{"compound": "regular hafnium-oxygen bond near the interface of amorphous HfO2 on amorphous InGa3Zn2O8", "system": "3.0 Å into the amorphous HfO2 from interface 1, total charge 0, reaction: Hf-O + H2O → Hf-OH + H-O", "method": "r²SCAN", "remark": "one path at one site in one model; a route with other bond changes is lower; may include a change elsewhere in the stack; the reactants have a lower arrangement; the products have a lower arrangement; only H's modes are counted, with one too many at the saddle; not checked against measurements", "zero-point energy of the transition state minus that of the reactant state, with hydrogen [eV]": -0.008, "forward-barrier shift from zero-point motion with deuterium [eV]": -0.006, "zero-point vibrational energy correction to the reverse activation barrier, ordinary hydrogen (¹H) [eV]": 0.018, "ΔZPE of the reverse barrier with deuterium [eV]": 0.013, "ΔE_ZPE (reaction, H) [eV]": -0.026, "ZPE correction to the reaction energy (D) [eV]": -0.018}
{"compound": "gaseous Sn(NEtMe)⁻", "system": "triplet, anion of: (ethylmethylamido)tin", "method": "ωB97X-D3(BJ)", "vibrational zero-point energy [eV]": 2.951}
{"compound": "W_4 cluster on the clean MgO(100) surface", "system": "unreacted with the surface", "method": "HSE06+D3(BJ)//r2SCAN+rVV10", "remark": "the same calculation in r2SCAN+rVV10 missed its lab check; the program warned about an electronic state; the flat form isn't level", "energy of the heaped or upright form less the flat-lying form [eV]": 0.70}
{"compound": "gas-phase reaction AlEt → Al + Et", "method": "ωB97M-V//PBE0-D3(BJ)", "remark": "not checked against measurements", "enthalpy of bond dissociation at 298 K [kJ mol⁻¹]": 278.2, "Gibbs free energy of reaction at 298 K and 1 bar [kJ mol⁻¹]": 239, "Gibbs free energy of reaction at 500 K and 1 bar [kJ mol⁻¹]": 212, "Gibbs free energy of reaction at 700 K and 1 bar [kJ mol⁻¹]": 185}